[r²SCAN] Y₂IrNi in Fm3̄m, cubic, neutral Vac_{Y}, 32-site supercell: average outward relaxation of the first-neighbor shell around the defect = 0.148 Å, largest atomic shift in the host crystal = 0.203 Å
[r²SCAN] Ti8In in I4/mmm, (100) surface, 13.3 Å film: surface energy = 2.26 J/m2
[v2-sregTM] ordered InTe₀.₅Se₀.₂₅S₀.₂₅ in R3m, rhombohedral: calculated widest band gap in the vicinity of the Fermi level = 0.499 eV, calculated energy gap between occupied and unoccupied states = 0.499 eV
[PBEsol] In₃Al₃P₅Sb in Cm, monoclinic, neutral Vac_{P} (site 4 of 5), 36-atom supercell, referenced to the pure elements (remark: doubtful): defect formation energy = 2.82 eV
[LDA] CsSbF4 in C2, (100) surface, 3.8 Å film: ionization potential (IP) = 7.07 eV
[r²SCAN] Sc4Pd2AuIn in R-3m, Ni substituting for Pd, 1 in 8: lattice parameter a = 4.765 Å, lattice parameter c = 23.50 Å, average distance from the dopant site to its 14 nearest neighbors = 3.108 Å, volume change per atom = -0.668 %
[PET-OMat-S (machine-learned potential)] Sc₂Ga₃AlN₆ (010) surface in Cmmm, orthorhombic, d_slab = 19.2 Å: surface energy = 0.73 J/m2
[r²SCAN] Zr₂Zn₃ (100) surface in Fdd2, orthorhombic, d_slab = 9.3 Å: calculated bandgap = 0.00 eV
[WC] Ca₂Pd₄AgSb₃ in P4̄m2, tetragonal, neutral Ag_{Pd} (site 3 of 3), 30-atom supercell, referenced to the pure elements (remark: doubtful: it includes the strain energy of another functional's geometry): defect formation energy = 0.86 eV
[r2SCAN-L] InGa2Te4 in I-42m: electronic density of states near the Fermi level (within about 0.2 eV) = 0.359 states/eV per atom
[PBEsol] CsAuSe₃ in C2/c, monoclinic: enthalpy of formation = -0.47 eV/atom
[HSE06] ordered Sc₀.₅In₀.₃₇₅Al₀.₁₂₅N in Pmm2, orthorhombic, neutral Vac_{In} (site 2 of 2), 32-site supercell: calculated widest band gap in the vicinity of the Fermi level = 1.286 eV, calculated energy gap between occupied and unoccupied states = 0.000 eV
[r2SCAN+D3(BJ)] AsS in C2/m, monoclinic, neutral Vac_{S}, 36-site supercell, μ_As at the As-rich limit (remark: doubtful: it relaxed to a cell whose proportions differ from the given one's by over 8%): defect formation energy = 1.42 eV
[PBEsol] Ge3SiC4 in Cm, Sn substituting for C (site 3 of 3), 1 in 16: ΔE_sub = 2.19 eV
[r2SCAN+SOC] CuGeAsSe (112̄0) surface in R3m, rhombohedral, d_slab = 3.9 Å: EA = 4.21 eV
[HSE06] ordered In₀.₇₅Ga₀.₂₅As₀.₈₇₅Sb₀.₁₂₅ in Cm, monoclinic, Ge_{In} (site 2 of 6), substituted fraction x = 1/18 (remark: doubtful: it includes the strain energy of another functional's geometry): ΔE_sub = 1.37 eV
[LDA] CoCuAl in F4̄3m, cubic, Zn_{Cu}, substituted fraction x = 1/8: electronic density of states near the Fermi level (within about 0.4 eV) = 1.020 states/eV per atom, maximum spin magnetic moment on a single atom = 0.000 Bohr magnetons
[r²SCAN] HfCoGe in P6̄2c, hexagonal: electronic density of states near the Fermi level (within about 0.4 eV) = 0.405 states/eV per atom
[optB86b-vdW] Ba₂IrBiN in P4/mmm, tetragonal: electronic density of states near the Fermi level (within about 0.4 eV) = 0.397 states/eV per atom
[BEEF-vdW] AuAg₁₂Sn₆ in R3̄, rhombohedral, neutral Oᵢ, 38-site supercell: electronic density of states near the Fermi level (within about 0.4 eV) = 0.337 states/eV per atom
[HSE06] ScPd₂Cu (100) surface in I4/mmm, tetragonal, d_slab = 8.0 Å (remark: doubtful): electronic density of states near the Fermi level (within about 0.2 eV) = 0.370 states/eV per atom
[PBEsol] SrMg₆La₅, (001)-oriented slab, slab thickness ca. 8 Å, Miller indices {110} in the underlying cubic lattice, Lu substitution at the outermost La positions (remark: doubtful): electronic density of states near the Fermi level (within about 0.2 eV) = 1.147 states/eV per atom
[HSE06] Rb₂Te₅ (110) surface in C2/m, monoclinic, d_slab = 13.5 Å: avg. NN distance rNN = 3.045 Å, distance between the top and bottom atomic planes of the slab = 11.53 Å, minimum distance between any two atoms = 2.747 Å
[PBEsol] Ca₃Ni₈In in R3m, rhombohedral: incompressibility = 118 GPa
[r²SCAN] spinel MgIn₂Se₄, neutral Vac_{Se}, 28-site supercell: calculated widest band gap in the vicinity of the Fermi level = 1.144 eV, calculated energy gap between occupied and unoccupied states = 1.144 eV
[LDA] ZnSi₂O₅ (001) surface in Cmcm, orthorhombic, d_slab = 14.6 Å: calculated bandgap = 2.94 eV
[LDA] SrAl₂Te₄ (100) surface in P4/nbm, tetragonal, d_slab = 12.3 Å: EA = 3.76 eV
[PBEsol] Be₃ZnO₄ (100) surface in I4̄2m, tetragonal, d_slab = 10.0 Å: ionization potential (IP) = 6.87 eV
[r²SCAN] Ti₅MnIr₆ in Immm, orthorhombic, neutral Mn_{Ir} (13-fold site), 24-atom supercell, referenced to the pure elements (remark: doubtful: it includes the strain energy of another functional's geometry): defect formation energy = 1.69 eV
[r²SCAN] GeAs₂, neutral Vac_{As} (site 4 of 4) in a sheet, 48-site supercell: ionization potential (IP) = 5.36 eV
[r2SCAN+rVV10] WOCl4 in I4, Ta substituting for W, 1 in 5: ΔE_sub = -0.97 eV
[TM] Al₃B₂N₄P in Imm2, orthorhombic (remark: doubtful: it includes the strain energy of another functional's geometry): enthalpy of mixing ΔH_mix from the Imm2 end members B₅N₄P and Al₅N₄P = 135.9 meV per atom